Q: What does DFT-PBEsol give for the band of the antisymmetric Si-O stretch of O bonded to two Si (the 2nd highest in wavenumber of 3 such; one mode per cell) on amorphous SiO2 with 2.1 OSiMe3 and 2.1 OH per nm² (1.5 nm² cell) (remark: such values missed their lab check in r2SCAN+rVV10; one small patch, and a learned potential made the glass)?
A: The harmonic frequency ω is 1052 cm^-1.

Task: estimate the DFT-PBEsol result for the band of the rock of CH2 bonded to C and N (mixed with the rock of CH3 bonded to C; 3 modes per cell) at the reacting site after the step Si-H* + Hf(NEtMe)4 → Si-Hf(NEtMe)3* + HNEtMe on Si(111), with one H on each top Si atom (1.2 nm² cell) (remark: the product may have lower forms).
Answer: intensity-weighted band center in the harmonic approximation 760 cm^-1

Q: What does r²SCAN+rVV10 give for the band of the O-H stretch of weakly hydrogen-bonded OH bonded to two Al (mixed with the O-H stretch of hydrogen-bonded OH bonded to two Al; one mode per cell) at the reacting site before the step O-H* + O-MoF5* → (O)2MoF4* + HF (earlier: MoF6 binds at O-H and loses F as HF) on hydroxylated α-Al2O3(0001) (15.3 bridging OH/nm²) (cell area 1.4 nm²) (remark: such values missed their lab check in r2SCAN+rVV10)?
A: The harmonic frequency ω is 3795 cm^-1 and the harmonic band position after H → D exchange is 2762 cm^-1.

Q: What does DFT-PBEsol give for the band of the symmetric N-H stretch of hydrogen-bonded NH2 bonded to Si (one mode per cell) at the reacting site before the step N-MoF5* + N2H4 → N-MoF4(NHNH2)* + HF (earlier: MoF6 binds at N-H and loses F as HF; one surface proton had also moved) on β-Si3N4(0001) with 6.0 NH2/nm² and 6.0 NH/nm² (cell area 1.5 nm²) (remark: such values missed their lab check in r2SCAN+rVV10)?
A: The harmonic frequency ω is 3346 cm^-1.

Task: estimate the rev-vdW-DF2 result for the band of the bend of OH bonded to two Hf (the lower in wavenumber of 2 such; 2 modes per cell) at the reacting site before the step OH* + EtSH → SEt* + H2O on hydroxyl-terminated monoclinic HfO2(-111) with 2.3 terminal and 2.3 bridged OH per nm² (cell area 1.3 nm²) (remark: such values missed their lab check in r2SCAN+rVV10).
Answer: intensity-weighted band center in the harmonic approximation 939 cm^-1